Q: What does r2SCAN+rVV10 give for C14H18I2N2P2 (P21)?
A: The volume per atom is 11.3 Å3/atom.

Q: What does r2SCAN meta-GGA give for CrNi4 (#87)?
A: The enthalpy of formation is 0.04 eV per atom.

Q: What does HSE06 hybrid DFT give for CdInPuCl6 (P-31c)?
A: The computed direct band gap is 3.10 eV.

Task: estimate the r2SCAN meta-GGA result for GaGd3S6 (#36).
Answer: computed bandgap 2.44 eV

Task: estimate the r2SCAN meta-GGA result for Ga3IrSr3 (#12).
Answer: elastic shear modulus 13.1 GPa, modulus of elasticity in tension 35.5 GPa, Poisson's ratio 0.35, ρ_calc 5.81 g/cm^3, incompressibility K 36.5 GPa and universal anisotropy index A^U 6.8

Task: estimate the HSE06 hybrid DFT result for Ba6AsS2Cl3 (C2/m).
Answer: computed bandgap 0.00 eV

Task: estimate the r2SCAN meta-GGA result for CaCoY2 (#12).
Answer: incompressibility 34 GPa

Q: What does r2SCAN meta-GGA give for Ca3Ge4Zn4 (#71)?
A: The real dielectric function ε1(633 nm) is 19 and the imaginary permittivity ε″ at 633 nm is 25.